Simulation summary

r2SCAN meta-GGA run on Mo at the coincidence interface of Ru(0001) with Al-terminated α-Al2O3(0001), one solute atom per 0.76 nm², matched at 3:1 surface cells, rotated by 30°, Al2O3 strained by -1.6% and -1.6% (remark: this method missed its lab check; an idealized interface, with no sites tried inside the Al2O3; the cell's two interfaces act on each other across the thin layer) finished: Rice-Wang change in work of separation per solute atom, solute on the Ru fracture surface (negative if embrittling) = 0.03 eV, change in the Griffith work of interfacial separation due to the solute (solute on the Ru fracture surface) = 0.01 J/m²
HSE06 hybrid DFT run on wurtzite AlN (#186), Al-on-N antisite defect, charge +1, spin 3/2, about C3v symmetry, nucleus: Al with 4 N at 1.87 to 1.90 Å, 4.91 Å from the atom with the most spin, mean of 6 alike finished: N↑ − N↓ in the atom's Voronoi cell = 0.007 electrons, local s-channel spin population (PAW-sphere projection) = 0.002 electrons, N_p↑ − N_p↓ in the atom's PAW sphere = 0.003 electrons, integrated d spin density inside the atomic PAW sphere = 0.001 electrons
harmonic transition-state theory on rev-vdW-DF2 run on the reaction N2H4* + F* → NH2NH* + HF* on Mo(111) (remark: this method missed its lab check on barriers) finished: log10(k_rev/s⁻¹) at 300 °C, per site at unit coverages = 10.4
HSE06 on r2SCAN geometries run on amorphous InGaZnO4 (cooled at 3 K/ps), Ga atom (bonded to 4 O; 3.88 Å from the defect) at an O vacancy holding one H (charge +1; as H on metal; the missing O was bonded to 1 In, 1 Ga and 1 Zn; nearest metals In at 1.7 Å, Ga at 2.1 Å, Zn at 2.2 Å, Zn at 2.8 Å and Ga at 3.0 Å) (remark: such values missed their lab check; a learned potential made the glass) finished: ⁷¹Ga quadrupolar coupling constant C_Q = -19.2 MHz
r2SCAN meta-GGA run on amorphous 1:3:6 indium-gallium-zinc oxide, O atom (neighbours Zn at 1.88 Å (which has 5 O), Ga at 1.89 Å (4 O), Zn at 1.92 Å (4 O); 2.42 Å from the defect) at interstitial H (charge -1; as H on metal; nearest metals Ga at 1.6 Å, Zn at 1.9 Å, Ga at 2.5 Å, Zn at 3.2 Å and Zn at 3.5 Å) (remark: such values missed their lab check; a learned potential made the glass; usually not the lowest form at this charge) finished: C_Q (e²qQ/h) of ¹⁷O = 3.63 MHz, electric-field-gradient (EFG) asymmetry η = 0.07
ωB97M-V//r2SCAN+rVV10 run on Si(100)-(2×1) with one H on each dimer atom and adsorbed H2Se, coverage 0.85 per nm², intact (remark: not checked against measurements) finished: adsorption energy (negative if bound) = -0.21 eV
r2SCAN+rVV10 run on wurtzite BeO with Zn on 4.17% of the cation sites, stress-free, one quasi-random Be46Zn2O48 cell (remark: not checked against measurements) finished: electromechanical coupling coefficient k_t² = 0.4 %
DFT (PBEsol) run on Sr3Al2Ge2 (#71), r2SCAN structure, axes a < b < c finished: specific Sharvin conductance, (001) plane = 0.0561 ×10¹⁵ S/m², specific Sharvin conductance, (100) plane = 0.245 ×10¹⁵ S/m², specific Sharvin conductance, (010) plane = 0.180 ×10¹⁵ S/m², specific Sharvin conductance, (110) plane = 0.235 ×10¹⁵ S/m², specific Sharvin conductance, (101) plane = 0.240 ×10¹⁵ S/m², specific Sharvin conductance, (011) plane = 0.177 ×10¹⁵ S/m²
LAK on r2SCAN geometries run on a-InZnO (In:Zn = 1:1), Zn atom (bonded to 4 O; 2.95 Å from the defect) at an O vacancy holding two H (charge 0; as two H on metals; the missing O was bonded to 3 In and 1 Zn; nearest metals Zn at 1.9 Å, In at 2.1 Å, In at 2.2 Å, In at 2.7 Å and Zn at 3.2 Å) (remark: such values missed their lab check; a learned potential made the glass) finished: nuclear quadrupole coupling constant C_Q of ⁶⁷Zn = 10.9 MHz
ωB97M-V//ωB97X-D3(BJ) run on gas-phase dissociative ionization e⁻ + BCl2(StBu) → BCl2 + StBu⁺ (rearranged) + 2 e⁻ (remark: not checked against measurements) finished: thermochemical threshold E_th(0 K) = 10.77 eV
r2SCAN+rVV10 with PBEsol's Born charges and ε∞ run on anatase TiO2 with 4 Te for Ti in 8 formula units, one quasi-random cell, stress-free, space group P1, the ideal anatase cell's axes a ≤ b, single domain at 0 K and fixed strain (remark: this method missed its lab check; the anatase cell is partly reconstructed; functionals give different forms of the anatase cell; the cell is polar, so this may be a frozen ferroelectric's response) finished: average total (electronic + ionic) dielectric constant = 30.5, static relative permittivity along the a axis = 27.6, b-axis static k value = 28.2, c-axis static κ = 35.7
B3LYP-D4/C-PCM run on INT2 structure on the aqueous-phase pathway for Ge–O scission of GeCl3-OGeH3 (a molecular model of GeO2) by the OH⁻ anion, 3 further explicit waters, etchant at 1 mol/L, associative path; at this point: adduct finished: d(Ge–O) for the bond to the leaving group = 1.832 Å
PBEsol on r2SCAN+rVV10 geometries run on perovskite BaTiO3 with 1 Mg for Ba in 8 formula units, stress-free, space group P4mm, pseudocubic axes a ≤ b ≤ c (remark: this method missed its lab check) finished: high-frequency dielectric constant along a = 6.01, bb component of the electronic dielectric tensor = 6.01, cc component of the high-frequency dielectric tensor ε_∞ = 5.24
DFT (PBEsol) run on rutile TiO2 with 2 N for O and 1 O vacancy in 8 formula units, lowest arrangement found, stress-free, space group Imm2, the ideal rutile cell's axes a ≤ b (remark: the same calculation in PBEsol on the r2SCAN+rVV10 structure missed its lab check) finished: high-frequency dielectric constant along a = 6.89, bb component of the electronic dielectric tensor = 6.89, cc component of the high-frequency dielectric tensor ε_∞ = 8.39
DFT-LDA run on monoclinic (P21/c) HfO2 with Gd on 6.25% of the cation sites, Sc on 6.25% of the cation sites and compensating vacancies on 3.12% of the O sites, stress-free, one quasi-random Hf28Gd2Sc2O62 cell (remark: not checked against measurements; 4f levels left out) finished: calculated band gap (counting any defect levels) = 3.81 eV
r2SCAN ΔSCF on HSE06 geometries run on HfO2/SiO2/Si(001), O atom (bonded to 2 Si at 1.64 Å with an angle of 134°; 3.1 Å from the defect's centre; 0.8 Å into the amorphous SiO2 from the Si/SiO2 interface at the channel's upper face) at interstitial H (charge -1; 2.2 Å into the amorphous SiO2 from the Si/SiO2 interface at the channel's upper face) in a stack (remark: atoms' shifts narrowly missed their lab check; one small model of the interface; includes a wider rearrangement of the stack) finished: O 1s binding energy shift with respect to the average peak position within the amorphous SiO2 on top of the channel without the defect = -0.58 eV
r2SCAN+rVV10 run on P21/c-phase Hf0.5Zr0.5O2 with an uncompensated oxygen-vacancy concentration of 1.56% of oxygen sites, clamped to the polar phase's (001) plane at -2% biaxial strain, in its own lowest orientation, one quasi-random Hf16Zr16O63 cell finished: unit-cell angle β = 97.9 degrees, V/N_cation = 33.55 Å³, mean biaxial stress (tension positive) = -9.8 GPa
r2SCAN on HSE06 geometries run on α-quartz SiO2 (#154), B-for-Si substitution next to a Mg-for-Si substitution, charge 0, spin 1/2, about C1 symmetry, nucleus: B with 3 O at 1.35 to 1.38 Å, part of the defect, 3.04 Å from the atom with the most spin (remark: in a test radical the isotropic part was over 25% off the all-electron value) finished: ¹¹B isotropic HFCC = -0.10 MHz, axial part b of the boron-11 hyperfine tensor (where A∥ = a + 2b) = 0.69 MHz
ωB97M-V//r2SCAN+rVV10 run on bare NiO(100), reaction Ni* + TaCl5(g) → [1 Ta in Ni's place, with 3 Cl adsorbed]* + NiCl2(g) at a top Ni atom (originally bonded to 5 O), 1.38 nm² cell (remark: not checked against measurements) finished: calculated reaction energy of the conversion reaction = -2.25 eV
HSE06 on r2SCAN geometries run on amorphous 1:1:4 indium-gallium-zinc oxide, O atom (bonded to 1 Ga and 3 Zn; 3.97 Å from the defect) at interstitial H (charge -1; as H on metal; nearest metals In at 1.8 Å, Ga at 2.4 Å, Zn at 2.6 Å, Zn at 2.7 Å and Ga at 3.3 Å) (remark: such values missed their lab check; a learned potential made the glass; usually not the lowest form at this charge) finished: C_Q (e²qQ/h) of ¹⁷O = -2.54 MHz
PBEsol + Boltzmann transport with a constant mean free path run on NiCo2S4 (#227), r2SCAN structure (remark: the same calculation in r2SCAN missed its lab check) finished: effective carrier density derived from the magnitude of the averaged Hall coefficient at 295 K = 0.999 ×10²² cm⁻³, μ_H/λ at 295 K (mean free path λ in nm) = 2.53 cm²/Vs
r2SCAN meta-GGA run on wurtzite-structure Al0.75Sc0.25N containing 2.08 at.% magnesium and 2.08 at.% hafnium relative to total cations, stress-free, one quasi-random Al34Sc12HfMgN48 cell (remark: the same calculation in r2SCAN+rVV10 missed its lab check) finished: electromechanical coupling coefficient k_t² = 15.3 %
r2SCAN+rVV10//rev-vdW-DF2 run on the reaction CH3O* → HCHO* + H* on Al-terminated Al3Ta(110) (remark: the same calculation in rev-vdW-DF2 missed its lab check) finished: transition-state energy relative to the adsorbed reactant = 1.95 eV
HSE06 on r2SCAN geometries run on SiC (#186), substitutional V on the Si site at the Si-core 90° Shockley partial in the basal plane, 4H polytype, Burgers vector 1/3⟨1-100⟩, line along ⟨11-20⟩, glide plane (0001), core structure: glide set, with the double-period reconstruction, one defect per 12.3 Å of line (remark: the same calculation in r2SCAN missed its lab check in Si) finished: defect–dislocation binding energy for q = 0, positive for attraction = 0.86 eV, defect–dislocation binding energy for q = +1, positive for attraction = 0.42 eV, defect–dislocation binding energy for q = -1, positive for attraction = 1.08 eV
CCSD(T)//ωB97X-D3(BJ) run on gas-phase electron-impact dissociative ionization YS + e⁻ → Y⁺ + S + 2e⁻ (remark: not checked against measurements; a ground state's spin is unsure) finished: thermochemical threshold E_th(0 K) = 11.37 eV
DFT-LDA run on wurtzite AlN:O with 6.25% anion-site substitution and 2.08% of cation sites vacant for charge compensation, (0001) film at +3% biaxial strain, Al47N45O3 cell, single domain (remark: not checked against measurements) finished: piezoelectric stress constant e33 = 2.35 C/m², piezoelectric stress constant e31 = -0.65 C/m², piezoelectric stress constant e15 = -0.18 C/m², thin-film piezoelectric stress constant e31,f (clamped) = -1.66 C/m²
RPBE on rescaled r2SCAN geometries run on CoSi (#198), suspended (100)-oriented film, 2.41 nm in thickness,, 44 atomic layers, both faces Co/Si-terminated and cut 0.87 Å above the next Co/Si layer (remark: not checked against measurements) finished: energy ΔE above the bulk crystalline phase (T = 0 K) = 0.099 eV atom⁻¹, excess energy per unit nominal surface area at 0 K = 1.76 J/m²
r2SCAN meta-GGA run on amorphous In-Ga-Zn oxide (In:Ga:Zn = 3:1:1), O atom (bonded to 2 In, 1 Ga and 1 Zn; 3.51 Å from the defect) at an O vacancy holding one H (charge -1; as H on metal; the missing O was bonded to 3 In; nearest metals In at 1.8 Å, In at 2.0 Å, In at 2.5 Å, Zn at 2.6 Å and In at 3.6 Å) (remark: not checked against measurements; a learned potential made the glass; metals trap two of the electrons, and in HSE06 such forms are almost never as stable as charge +1; without the cell's charged background, about 0.2 eV higher per unit of positive charge; with the core hole its sign may differ) finished: initial-state contribution to the O 1s binding energy shift from the average over O atoms in the defect-free film = -0.20 eV, initial-state ΔBE(O 1s) vs. the same atom without the defect = -0.14 eV
r2SCAN meta-GGA run on a-GaZnO (Ga:Zn = 1:5), Zn atom (bonded to 4 O and 1 H; to 4 O without the defect; 2.01 Å from the defect) at interstitial H (charge -1; as H on metal; nearest metals Zn at 1.7 Å, Zn at 2.0 Å, Zn at 2.2 Å, Zn at 3.0 Å and Ga at 3.2 Å) (remark: such values missed their lab check; a learned potential made the glass; usually not the lowest form at this charge) finished: nuclear quadrupole coupling constant C_Q of ⁶⁷Zn = -25.4 MHz, electric-field-gradient (EFG) asymmetry η = 0.75
scalar-relativistic r2SCAN run on single gas-phase pair of neutral Ne and Bi atoms, lowest electronic state found, the interaction energy over the bare nuclei's repulsion (remark: not checked against measurements; lacks spin-orbit coupling, which matters here) finished: screening function at r = 0.9 Å = 0.0131, screening function at r = 1 Å = 0.00936, screening function at r = 1.1 Å = 0.00659, screening function at r = 1.2 Å = 0.00462, screening function at r = 1.3 Å = 0.00326, screening function at r = 1.4 Å = 0.00232
B3LYP-D4/C-PCM run on 2nd TS for Si-N cleavage with HF2⁻(aq) as the etching species and the Si(OH)3-NHBH2 cluster standing in for SiBN, 3 further explicit waters, etchant at 1 mol/L, associative path; at this point: H transfer finished: d(Si–N) for the bond to the leaving group = 1.910 Å, imag. freq. (abs. value) = 570 cm⁻¹
PBEsol ΔSCF on r2SCAN+rVV10 geometries run on clean RuAl(110) surface, surface Ru atom (bonded to H, 6 Al and 4 Ru, and to C of the adsorbate; 0.1 Å above the adsorbate-free surface's top heavy atom) beside reacted AlMe2(OiPr) (split into C4H10AlO (on Al and Ru) and CH3 (on Ru)), coverage 1.00 per nm² (remark: its lab check passed, but had no case like this; its calibration, in a metal, may not carry over; other products may be lower) finished: BE(Ru 3d5/2) relative to the Fermi edge with single-line experimental calibration = 278.80 eV